Relaxed structures from a DFT study of these cases:
- the reaction Sn(tfac)3* + Htfac(g) → Sn(tfac)4* + H* (on O) (tfac = trifluoroacetylacetonate) at a top Sn atom (originally bonded to 5 O) on bare rutile SnO2(110)
- the reaction Sn(tfac)4* + 4 H* (on O) → Sn vacancy holding 4 H + Sn(tfac)4(g) (tfac = trifluoroacetylacetonate) at a top Sn atom (originally bonded to 5 O) on bare rutile SnO2(110)
- the reaction Sn* + 4 Htfac(g) → Sn vacancy holding 4 H + Sn(tfac)4(g) (tfac = trifluoroacetylacetonate) at a top Sn atom (originally bonded to 5 O) on bare rutile SnO2(110)
- the etch reaction SnO2(s) + 4 Htfac(g) → Sn(tfac)4(g) + 2 H2O(g) (tfac = trifluoroacetylacetonate) of bulk SnO2 (P42/mnm)
- a top Sn atom (originally bonded to 5 O) carrying 3 tfac (the surface has 3 H on its O atoms; tfac = trifluoroacetylacetonate) on bare rutile SnO2(110)
- a top Sn atom (originally bonded to 5 O) carrying 4 tfac (the surface has 4 H on its O atoms; tfac = trifluoroacetylacetonate) on bare rutile SnO2(110)

They can include metastable forms and reference structures, such as a clean host or a free molecule. Learned potentials proposed many of the starting structures, and made any amorphous part.

A slab (C20F12H20O104Sn48), relaxed in r2SCAN+rVV10 with the first 72 atoms held:
204
Lattice="11.7086 0 0 4.0184 10.9974 0 0 0 32.5" pbc="T T F"
O 7.163 0.916 6
O 9.784 2.749 6
O 12.405 4.582 6
O 3.318 6.415 6
O 5.939 8.248 6
O 8.56 10.081 6
Sn 5.852 0 7.164
Sn 8.473 1.833 7.164
Sn 11.095 3.666 7.164
Sn 13.716 5.498 7.164
Sn 4.628 7.331 7.164
Sn 7.25 9.164 7.164
O 9.682 0.104 7.285
O 4.644 1.728 7.286
O 12.303 1.937 7.285
O 7.265 3.561 7.286
O 3.216 3.77 7.285
O 9.886 5.394 7.286
O 5.837 5.603 7.285
O 12.507 7.226 7.286
O 8.458 7.436 7.285
O 3.42 9.059 7.286
O 11.079 9.269 7.285
O 6.041 10.892 7.286
Sn 11.706 0 7.57
Sn 2.619 1.833 7.57
Sn 5.24 3.666 7.57
Sn 7.861 5.498 7.57
Sn 10.482 7.331 7.57
Sn 13.104 9.164 7.57
O 7.163 0.916 8.616
O 9.784 2.749 8.616
O 12.405 4.582 8.616
O 3.318 6.415 8.616
O 5.939 8.248 8.616
O 8.56 10.08 8.616
O 11.706 0 9.556
O 2.619 1.833 9.556
O 5.24 3.666 9.556
O 7.861 5.499 9.556
O 10.482 7.332 9.556
O 13.103 9.165 9.556
Sn 7.163 0.916 10.634
Sn 9.784 2.749 10.634
Sn 12.405 4.582 10.634
Sn 3.317 6.415 10.634
Sn 5.939 8.248 10.634
Sn 8.56 10.081 10.634
O 9.226 0.756 10.745
O 5.099 1.077 10.744
O 11.847 2.589 10.745
O 7.72 2.91 10.744
O 2.76 4.421 10.745
O 10.341 4.743 10.744
O 5.381 6.254 10.745
O 12.962 6.576 10.744
O 8.002 8.087 10.745
O 3.875 8.409 10.744
O 10.623 9.92 10.745
O 6.496 10.242 10.744
Sn 1.308 0.916 10.898
Sn 3.929 2.749 10.898
Sn 6.551 4.582 10.898
Sn 9.172 6.415 10.898
Sn 11.793 8.248 10.898
Sn 14.414 10.081 10.898
O 11.706 0 12.166
O 2.619 1.833 12.166
O 5.24 3.666 12.166
O 7.861 5.498 12.166
O 10.482 7.331 12.166
O 13.104 9.164 12.166
O 7.172 0.896 12.729
O 9.803 2.753 12.733
O 3.316 6.411 12.744
O 5.942 8.224 12.741
O 8.58 10.047 12.738
O 12.397 4.605 12.763
Sn 8.489 1.834 14.007
Sn 4.609 7.317 14.046
Sn 7.257 9.16 14.026
Sn 9.863 10.98 14.032
O 4.679 1.654 14.097
O 7.307 3.508 14.12
Sn 11.101 3.661 14.063
O 3.184 3.808 14.15
Sn 2.035 5.505 14.065
O 3.464 9.016 14.126
O 6.082 10.828 14.102
Sn 0.012 0.003 14.217
O 9.655 0.149 14.159
Sn 2.63 1.814 14.241
O 12.278 1.99 14.159
Sn 5.24 3.64 14.214
O 9.921 5.343 14.182
Sn 7.851 5.487 14.223
O 5.787 5.64 14.167
O 12.543 7.183 14.158
Sn 10.488 7.327 14.203
O 8.424 7.472 14.17
Sn 13.125 9.16 14.21
O 11.061 9.317 14.18
O 7.148 0.936 15.318
O 5.928 8.252 15.337
O 9.781 2.742 15.366
O 12.417 4.634 15.389
O 3.271 6.484 15.434
O 8.553 10.063 15.407
O 2.648 1.725 16.249
O 5.266 3.539 16.209
H 12.883 4.275 16.178
O 10.501 7.349 16.224
O 13.198 9.144 16.249
O 4.09 10.972 16.232
O 7.793 5.484 16.254
Sn 7.144 0.937 17.303
O 2.713 4.426 17.333
Sn 5.918 8.186 17.31
O 9.186 0.808 17.424
Sn 9.764 2.804 17.42
O 5.361 6.269 17.517
Sn 9.221 6.331 17.516
Sn 11.82 8.295 17.481
O 10.634 9.947 17.455
Sn 8.569 10.035 17.483
O 5.139 1.005 17.643
O 11.799 2.549 17.566
O 7.697 2.87 17.582
Sn 6.461 4.528 17.555
O 10.257 4.681 17.603
Sn 3.238 6.3 17.556
O 7.997 8.023 17.55
O 6.525 10.097 17.605
Sn 14.485 10.143 17.587
Sn 1.355 0.864 17.685
Sn 3.857 2.785 17.652
O 3.894 8.327 17.698
H 12.147 3.326 18.044
O 13.06 6.842 18.188
O 5.222 3.674 18.842
O 10.594 7.258 18.792
O 12.952 9.51 18.833
O 2.628 1.798 18.871
O 7.784 5.546 18.857
O 4.015 10.983 18.872
O 9.68 2.659 19.618
H 8.149 4.984 19.552
H 13.312 8.974 19.573
O 8.858 9.71 19.63
O 12.753 4.627 19.721
O 3.672 5.972 19.74
F 7.349 1.034 19.917
Sn 11.942 6.46 20.08
H 12.083 2.126 20.352
F 6.364 10.416 20.363
C 3.835 5.004 20.526
C 8.943 2.697 20.631
C 1.634 3.828 20.563
O 10.259 5.241 20.572
O 13.598 7.772 20.639
F 6.058 5.844 20.832
H 3.592 9.649 20.81
C 8.656 9.962 20.847
C 8.192 1.379 20.938
C 2.959 3.991 20.933
F 9.066 0.377 21.082
C 12.517 2.737 21.146
O 11.015 8.2 21.067
H 4.642 8.272 21.091
C 7.319 10.608 21.264
C 5.139 5.038 21.364
F 3.461 0.924 21.48
C 8.77 3.737 21.543
C 9.441 4.981 21.504
C 3.8 8.837 21.511
H 3.366 3.262 21.617
F 5.681 3.833 21.562
C 14.376 7.882 21.64
H 11.684 3.191 21.69
H 1.385 2.104 21.813
C 9.505 9.757 21.929
F 7.437 1.424 22.039
H 8.769 6.91 22.046
C 10.679 8.983 21.993
O 12.298 5.866 22.136
H 8.074 3.58 22.351
F 6.862 10.079 22.428
C 9.129 6.005 22.544
H 4.117 9.226 22.478
F 4.876 5.533 22.607
C 14.224 7.115 22.806
C 13.226 6.18 22.947
H 9.192 10.22 22.855
H 12.517 9.364 22.989
H 10.044 6.269 23.076
C 11.497 9.074 23.249
H 8.38 5.656 23.251
H 3.224 7.245 23.607
H 11.555 8.097 23.733
H 11.092 9.799 23.95
F 1.489 4.068 24.012
C 13.129 5.383 24.253
F 11.941 5.626 24.844
F 2.38 5.693 25.131

A slab (C20F12H20O104Sn48), relaxed in r2SCAN+rVV10 with the first 72 atoms held:
204
Lattice="11.7086 0 0 4.0184 10.9974 0 0 0 32.5" pbc="T T F"
O 7.163 0.916 6
O 9.784 2.749 6
O 12.405 4.582 6
O 3.318 6.415 6
O 5.939 8.248 6
O 8.56 10.081 6
Sn 5.852 0 7.164
Sn 8.473 1.833 7.164
Sn 11.095 3.666 7.164
Sn 13.716 5.498 7.164
Sn 4.628 7.331 7.164
Sn 7.25 9.164 7.164
O 9.682 0.104 7.285
O 4.644 1.728 7.286
O 12.303 1.937 7.285
O 7.265 3.561 7.286
O 3.216 3.77 7.285
O 9.886 5.394 7.286
O 5.837 5.603 7.285
O 12.507 7.226 7.286
O 8.458 7.436 7.285
O 3.42 9.059 7.286
O 11.079 9.269 7.285
O 6.041 10.892 7.286
Sn 11.706 0 7.57
Sn 2.619 1.833 7.57
Sn 5.24 3.666 7.57
Sn 7.861 5.498 7.57
Sn 10.482 7.331 7.57
Sn 13.104 9.164 7.57
O 7.163 0.916 8.616
O 9.784 2.749 8.616
O 12.405 4.582 8.616
O 3.318 6.415 8.616
O 5.939 8.248 8.616
O 8.56 10.08 8.616
O 11.706 0 9.556
O 2.619 1.833 9.556
O 5.24 3.666 9.556
O 7.861 5.499 9.556
O 10.482 7.332 9.556
O 13.103 9.165 9.556
Sn 7.163 0.916 10.634
Sn 9.784 2.749 10.634
Sn 12.405 4.582 10.634
Sn 3.317 6.415 10.634
Sn 5.939 8.248 10.634
Sn 8.56 10.081 10.634
O 9.226 0.756 10.745
O 5.099 1.077 10.744
O 11.847 2.589 10.745
O 7.72 2.91 10.744
O 2.76 4.421 10.745
O 10.341 4.743 10.744
O 5.381 6.254 10.745
O 12.962 6.576 10.744
O 8.002 8.087 10.745
O 3.875 8.409 10.744
O 10.623 9.92 10.745
O 6.496 10.242 10.744
Sn 1.308 0.916 10.898
Sn 3.929 2.749 10.898
Sn 6.551 4.582 10.898
Sn 9.172 6.415 10.898
Sn 11.793 8.248 10.898
Sn 14.414 10.081 10.898
O 11.706 0 12.166
O 2.619 1.833 12.166
O 5.24 3.666 12.166
O 7.861 5.498 12.166
O 10.482 7.331 12.166
O 13.104 9.164 12.166
O 7.172 0.896 12.73
O 9.803 2.753 12.733
O 3.316 6.41 12.744
O 5.942 8.224 12.741
O 8.58 10.047 12.738
O 12.397 4.605 12.764
Sn 8.489 1.833 14.007
Sn 4.609 7.316 14.046
Sn 7.257 9.16 14.025
Sn 9.864 10.98 14.032
O 4.679 1.653 14.097
O 7.308 3.507 14.12
Sn 11.102 3.661 14.063
O 3.184 3.808 14.149
Sn 2.035 5.505 14.065
O 3.464 9.016 14.126
O 6.082 10.828 14.102
Sn 0.012 0.003 14.218
O 9.655 0.149 14.159
Sn 2.63 1.814 14.241
O 12.278 1.99 14.159
Sn 5.24 3.64 14.214
O 9.921 5.342 14.181
Sn 7.851 5.487 14.222
O 5.787 5.64 14.166
O 12.543 7.183 14.157
Sn 10.488 7.326 14.202
O 8.425 7.472 14.169
Sn 13.125 9.16 14.209
O 11.062 9.317 14.18
O 7.148 0.935 15.318
O 5.928 8.252 15.337
O 9.781 2.742 15.366
O 12.418 4.634 15.389
O 3.271 6.484 15.434
O 8.553 10.063 15.407
O 2.649 1.725 16.249
O 5.266 3.539 16.209
H 12.884 4.275 16.178
O 10.502 7.349 16.223
O 13.198 9.144 16.249
O 4.09 10.971 16.233
O 7.793 5.483 16.254
Sn 7.144 0.936 17.303
O 2.713 4.425 17.333
Sn 5.918 8.186 17.31
O 9.187 0.807 17.426
Sn 9.764 2.803 17.42
O 5.362 6.269 17.517
Sn 9.222 6.331 17.515
O 7.997 8.022 17.548
Sn 11.821 8.294 17.48
O 10.635 9.947 17.456
Sn 8.569 10.035 17.482
O 5.139 1.004 17.643
O 11.799 2.548 17.567
O 7.697 2.87 17.581
Sn 6.461 4.528 17.555
O 10.258 4.681 17.601
Sn 3.238 6.299 17.556
O 6.525 10.096 17.605
Sn 14.486 10.142 17.588
Sn 1.355 0.863 17.686
Sn 3.857 2.784 17.652
O 3.894 8.327 17.698
H 12.147 3.325 18.044
O 13.061 6.841 18.188
O 5.222 3.673 18.842
O 10.595 7.258 18.791
O 12.953 9.509 18.833
O 2.628 1.797 18.871
O 7.785 5.546 18.856
O 4.017 10.981 18.873
O 9.681 2.664 19.619
H 8.149 4.984 19.551
H 13.313 8.972 19.572
O 8.853 9.705 19.63
O 12.754 4.628 19.724
O 3.674 5.97 19.741
F 7.347 1.04 19.92
Sn 11.941 6.461 20.08
H 12.092 2.122 20.356
F 6.366 10.421 20.371
C 3.837 5.002 20.527
C 8.944 2.701 20.632
C 1.634 3.83 20.567
O 10.259 5.243 20.572
O 13.597 7.772 20.64
F 6.062 5.836 20.828
H 3.589 9.654 20.825
C 8.66 9.968 20.846
C 8.194 1.382 20.938
C 2.959 3.991 20.936
H 4.633 8.265 21.044
F 9.069 0.38 21.074
O 11.005 8.194 21.068
C 12.516 2.739 21.15
C 7.323 10.615 21.267
C 5.141 5.034 21.363
F 3.465 0.932 21.482
C 8.769 3.741 21.543
C 9.44 4.985 21.503
C 3.809 8.825 21.502
H 3.365 3.262 21.62
F 5.68 3.827 21.562
C 14.381 7.877 21.637
H 11.678 3.192 21.686
H 1.382 2.111 21.824
C 9.517 9.773 21.924
F 7.445 1.423 22.043
H 8.779 6.919 22.04
C 10.687 8.995 21.986
O 12.296 5.869 22.139
H 8.073 3.584 22.351
F 6.872 10.087 22.434
C 9.127 6.012 22.541
H 4.154 9.19 22.468
F 4.881 5.531 22.605
C 14.228 7.11 22.804
H 9.214 10.248 22.847
C 13.226 6.181 22.948
H 12.545 9.356 22.953
H 10.04 6.268 23.08
H 8.369 5.668 23.241
C 11.522 9.099 23.229
H 3.23 7.238 23.604
H 11.56 8.134 23.74
H 11.141 9.853 23.914
F 13.184 4.072 24.018
C 13.126 5.388 24.256
F 11.94 5.641 24.848
F 2.38 5.694 25.132

A slab (C20F12H20O104Sn48), relaxed in r2SCAN+rVV10 with the first 72 atoms held:
204
Lattice="11.7086 0 0 4.0184 10.9974 0 0 0 32.5" pbc="T T F"
O 7.163 0.916 6
O 9.784 2.749 6
O 12.405 4.582 6
O 3.318 6.415 6
O 5.939 8.248 6
O 8.56 10.081 6
Sn 5.852 0 7.164
Sn 8.473 1.833 7.164
Sn 11.095 3.666 7.164
Sn 13.716 5.498 7.164
Sn 4.628 7.331 7.164
Sn 7.25 9.164 7.164
O 9.682 0.104 7.285
O 4.644 1.728 7.286
O 12.303 1.937 7.285
O 7.265 3.561 7.286
O 3.216 3.77 7.285
O 9.886 5.394 7.286
O 5.837 5.603 7.285
O 12.507 7.226 7.286
O 8.458 7.436 7.285
O 3.42 9.059 7.286
O 11.079 9.269 7.285
O 6.041 10.892 7.286
Sn 11.706 0 7.57
Sn 2.619 1.833 7.57
Sn 5.24 3.666 7.57
Sn 7.861 5.498 7.57
Sn 10.482 7.331 7.57
Sn 13.104 9.164 7.57
O 7.163 0.916 8.616
O 9.784 2.749 8.616
O 12.405 4.582 8.616
O 3.318 6.415 8.616
O 5.939 8.248 8.616
O 8.56 10.08 8.616
O 11.706 0 9.556
O 2.619 1.833 9.556
O 5.24 3.666 9.556
O 7.861 5.499 9.556
O 10.482 7.332 9.556
O 13.103 9.165 9.556
Sn 7.163 0.916 10.634
Sn 9.784 2.749 10.634
Sn 12.405 4.582 10.634
Sn 3.317 6.415 10.634
Sn 5.939 8.248 10.634
Sn 8.56 10.081 10.634
O 9.226 0.756 10.745
O 5.099 1.077 10.744
O 11.847 2.589 10.745
O 7.72 2.91 10.744
O 2.76 4.421 10.745
O 10.341 4.743 10.744
O 5.381 6.254 10.745
O 12.962 6.576 10.744
O 8.002 8.087 10.745
O 3.875 8.409 10.744
O 10.623 9.92 10.745
O 6.496 10.242 10.744
Sn 1.308 0.916 10.898
Sn 3.929 2.749 10.898
Sn 6.551 4.582 10.898
Sn 9.172 6.415 10.898
Sn 11.793 8.248 10.898
Sn 14.414 10.081 10.898
O 11.706 0 12.166
O 2.619 1.833 12.166
O 5.24 3.666 12.166
O 7.861 5.498 12.166
O 10.482 7.331 12.166
O 13.104 9.164 12.166
O 7.187 0.931 12.727
O 12.377 4.616 12.722
O 3.278 6.409 12.749
O 5.915 8.225 12.726
O 8.573 10.063 12.714
O 9.816 2.794 12.763
Sn 5.859 0.009 13.973
Sn 8.511 1.864 14.018
Sn 4.589 7.308 14.025
Sn 7.236 9.159 13.964
O 9.658 0.169 14.143
O 4.674 1.652 14.128
O 12.271 1.969 14.141
Sn 11.144 3.696 14.131
O 3.195 3.806 14.133
Sn 13.681 5.484 14.083
O 6.089 10.832 14.124
Sn 0.011 0.005 14.226
Sn 2.608 1.84 14.245
O 7.296 3.513 14.16
Sn 5.23 3.648 14.213
O 9.901 5.365 14.228
Sn 7.845 5.498 14.223
O 5.788 5.646 14.155
O 12.528 7.217 14.214
Sn 10.479 7.334 14.215
O 8.411 7.491 14.151
O 3.454 9.018 14.167
Sn 13.108 9.189 14.221
O 11.037 9.331 14.162
O 7.158 0.906 15.323
O 5.94 8.26 15.323
O 8.555 10.065 15.321
O 9.771 2.747 15.412
O 12.485 4.535 15.384
O 3.314 6.439 15.399
O 5.205 3.568 16.223
O 0.062 0.013 16.255
O 2.625 1.749 16.278
O 7.753 5.53 16.265
O 10.401 7.428 16.264
O 13.106 9.312 16.261
H 1.976 4.355 16.695
Sn 7.145 0.907 17.304
Sn 5.908 8.232 17.294
Sn 8.557 10.04 17.292
O 2.704 4.427 17.373
Sn 9.686 2.833 17.458
O 7.619 2.872 17.534
O 5.325 6.312 17.513
Sn 3.219 6.425 17.463
Sn 9.187 6.354 17.531
Sn 11.833 8.245 17.498
O 9.158 0.829 17.568
O 5.124 0.975 17.628
Sn 6.416 4.557 17.557
O 7.984 8.076 17.621
O 3.907 8.411 17.631
O 10.592 9.921 17.595
Sn 14.468 10.17 17.607
Sn 1.318 0.908 17.728
O 11.701 2.554 17.707
Sn 3.879 2.717 17.676
H 12.057 3.46 17.709
O 10.193 4.698 17.681
O 13.029 6.739 17.668
O 6.55 10.139 17.664
O 5.143 3.736 18.846
O 2.624 1.803 18.915
O 7.729 5.582 18.856
O 10.538 7.306 18.905
O 13 9.368 18.857
O 15.715 10.993 18.904
H 8.195 5.059 19.524
O 3.451 6.225 19.607
H 13.259 8.793 19.608
O 9.351 2.837 19.717
F 7.146 1.005 19.805
O 12.39 5.074 19.91
H 9.57 9.762 19.92
H 8.305 8.549 20.137
H 11.794 2.495 20.268
C 3.579 5.281 20.435
C 13.043 4.17 20.568
Sn 11.221 6.573 20.64
C 8.8 9.402 20.613
C 8.629 2.673 20.724
F 5.825 6.063 20.712
C 2.705 4.261 20.806
O 9.588 5.326 20.849
H 8.074 10.189 20.809
F 8.919 0.335 20.882
C 7.983 1.277 20.875
O 13.001 7.683 20.864
H 3.827 8.357 21.034
C 12.287 3.003 21.1
C 4.842 5.393 21.319
H 14.546 9.774 21.28
H 3.132 3.481 21.419
H 1.226 2.297 21.612
F 5.324 4.219 21.734
C 14.85 8.833 21.741
H 11.501 3.351 21.775
C 8.379 3.571 21.768
C 8.885 4.872 21.834
O 10.454 8.083 21.764
C 13.683 7.929 21.933
C 9.486 8.941 21.864
F 7.225 1.129 21.955
F 4.523 6.101 22.434
O 11.702 5.821 22.549
H 7.738 3.246 22.571
H 7.899 6.567 22.591
H 3.662 9.03 22.675
C 8.54 5.763 22.97
C 9.123 9.438 23.092
H 8.374 10.217 23.127
C 13.412 7.367 23.18
H 9.431 6.243 23.378
C 12.474 6.374 23.394
H 8.009 5.231 23.756
H 14.016 7.677 24.018
C 9.706 9.012 24.329
O 10.502 8.107 24.535
F 13.197 4.587 24.711
C 12.423 5.695 24.769
F 11.189 5.306 25.078
F 5.469 0.149 25.39
C 9.216 9.834 25.554
F 12.891 6.471 25.744
F 7.877 9.723 25.694
F 9.784 9.434 26.683

A slab (C20F12H20O104Sn48), relaxed in r2SCAN+rVV10 with the first 72 atoms held:
204
Lattice="11.7086 0 0 4.0184 10.9974 0 0 0 32.5" pbc="T T F"
O 7.163 0.916 6
O 9.784 2.749 6
O 12.405 4.582 6
O 3.318 6.415 6
O 5.939 8.248 6
O 8.56 10.081 6
Sn 5.852 0 7.164
Sn 8.473 1.833 7.164
Sn 11.095 3.666 7.164
Sn 13.716 5.498 7.164
Sn 4.628 7.331 7.164
Sn 7.25 9.164 7.164
O 9.682 0.104 7.285
O 4.644 1.728 7.286
O 12.303 1.937 7.285
O 7.265 3.561 7.286
O 3.216 3.77 7.285
O 9.886 5.394 7.286
O 5.837 5.603 7.285
O 12.507 7.226 7.286
O 8.458 7.436 7.285
O 3.42 9.059 7.286
O 11.079 9.269 7.285
O 6.041 10.892 7.286
Sn 11.706 0 7.57
Sn 2.619 1.833 7.57
Sn 5.24 3.666 7.57
Sn 7.861 5.498 7.57
Sn 10.482 7.331 7.57
Sn 13.104 9.164 7.57
O 7.163 0.916 8.616
O 9.784 2.749 8.616
O 12.405 4.582 8.616
O 3.318 6.415 8.616
O 5.939 8.248 8.616
O 8.56 10.08 8.616
O 11.706 0 9.556
O 2.619 1.833 9.556
O 5.24 3.666 9.556
O 7.861 5.499 9.556
O 10.482 7.332 9.556
O 13.103 9.165 9.556
Sn 7.163 0.916 10.634
Sn 9.784 2.749 10.634
Sn 12.405 4.582 10.634
Sn 3.317 6.415 10.634
Sn 5.939 8.248 10.634
Sn 8.56 10.081 10.634
O 9.226 0.756 10.745
O 5.099 1.077 10.744
O 11.847 2.589 10.745
O 7.72 2.91 10.744
O 2.76 4.421 10.745
O 10.341 4.743 10.744
O 5.381 6.254 10.745
O 12.962 6.576 10.744
O 8.002 8.087 10.745
O 3.875 8.409 10.744
O 10.623 9.92 10.745
O 6.496 10.242 10.744
Sn 1.308 0.916 10.898
Sn 3.929 2.749 10.898
Sn 6.551 4.582 10.898
Sn 9.172 6.415 10.898
Sn 11.793 8.248 10.898
Sn 14.414 10.081 10.898
O 11.706 0 12.166
O 2.619 1.833 12.166
O 5.24 3.666 12.166
O 7.861 5.498 12.166
O 10.482 7.331 12.166
O 13.104 9.164 12.166
O 7.183 0.921 12.725
O 9.796 2.772 12.746
O 3.306 6.422 12.727
O 5.923 8.226 12.725
O 8.573 10.06 12.714
O 12.381 4.613 12.765
Sn 5.857 0.002 13.979
Sn 8.492 1.848 14.029
Sn 2.023 5.513 14.048
Sn 4.606 7.32 14.035
Sn 7.241 9.155 13.971
O 9.657 0.168 14.132
O 4.678 1.657 14.108
O 7.3 3.509 14.144
Sn 11.1 3.663 14.082
O 3.173 3.807 14.133
O 5.792 5.647 14.142
O 8.418 7.48 14.144
O 6.081 10.829 14.105
Sn 0.008 0.009 14.229
O 12.275 1.993 14.157
Sn 5.227 3.653 14.22
O 9.919 5.349 14.212
Sn 7.847 5.492 14.226
O 12.536 7.2 14.19
Sn 10.482 7.333 14.215
O 3.457 9.02 14.154
Sn 13.112 9.183 14.223
O 11.043 9.323 14.154
Sn 2.623 1.82 14.252
O 7.152 0.897 15.327
O 5.948 8.261 15.326
O 8.553 10.064 15.319
O 9.781 2.739 15.398
O 12.432 4.624 15.383
O 3.314 6.443 15.374
O 0.054 0.013 16.249
O 5.226 3.561 16.215
H 12.914 4.344 16.201
O 2.632 1.71 16.27
O 7.766 5.52 16.258
O 10.411 7.414 16.254
O 13.099 9.31 16.251
Sn 7.134 0.912 17.318
Sn 5.891 8.205 17.306
Sn 8.545 10.055 17.3
O 2.68 4.399 17.354
Sn 9.706 2.821 17.46
O 7.644 2.869 17.517
Sn 3.197 6.305 17.468
O 5.335 6.286 17.506
Sn 9.191 6.351 17.53
Sn 11.832 8.245 17.501
O 9.164 0.818 17.553
O 5.112 0.986 17.623
Sn 6.426 4.541 17.563
O 10.209 4.694 17.644
O 7.988 8.074 17.606
O 3.886 8.36 17.606
O 10.587 9.917 17.588
Sn 14.475 10.137 17.603
Sn 1.329 0.885 17.728
O 11.733 2.554 17.671
Sn 3.827 2.792 17.687
O 13.022 6.742 17.662
O 6.537 10.116 17.663
H 12.108 3.405 17.961
O 2.621 1.783 18.918
O 5.196 3.689 18.863
O 7.745 5.577 18.851
O 10.54 7.296 18.905
O 12.998 9.365 18.859
O 4.013 10.962 18.895
H 8.209 5.064 19.529
O 3.474 6.217 19.642
H 13.269 8.779 19.597
O 9.391 2.857 19.702
F 7.18 1 19.81
O 12.399 5.042 19.91
H 9.599 9.769 19.932
H 8.345 8.54 20.121
H 11.878 2.422 20.303
C 3.597 5.275 20.466
C 13.06 4.156 20.59
Sn 11.244 6.56 20.631
C 8.828 9.39 20.613
C 8.67 2.672 20.71
F 5.855 6.026 20.731
F 9.011 0.344 20.8
C 2.717 4.254 20.836
O 9.594 5.333 20.847
H 8.091 10.167 20.815
C 8.055 1.264 20.853
O 13.025 7.664 20.857
H 3.824 8.366 20.992
C 12.306 2.99 21.133
C 4.865 5.373 21.346
H 14.555 9.771 21.341
H 3.142 3.477 21.454
H 1.233 2.328 21.715
H 11.472 3.343 21.744
C 14.873 8.808 21.744
C 8.406 3.56 21.757
F 5.333 4.195 21.764
C 8.9 4.866 21.831
O 10.489 8.077 21.758
C 13.707 7.901 21.929
C 9.506 8.918 21.864
F 7.346 1.075 21.958
O 11.714 5.802 22.54
F 4.562 6.091 22.459
H 7.772 3.22 22.559
H 7.91 6.549 22.607
H 3.713 8.959 22.669
C 8.556 5.744 22.976
C 9.119 9.388 23.094
H 8.356 10.153 23.132
C 13.435 7.334 23.173
H 9.448 6.225 23.382
C 12.493 6.345 23.386
H 8.032 5.204 23.76
H 14.043 7.637 24.011
C 9.689 8.95 24.333
O 10.503 8.06 24.536
F 13.228 4.559 24.696
C 12.444 5.659 24.757
F 11.212 5.257 25.061
F 5.451 0.049 25.462
F 7.812 9.655 25.641
C 9.159 9.736 25.565
F 12.902 6.434 25.737
F 9.664 9.281 26.703
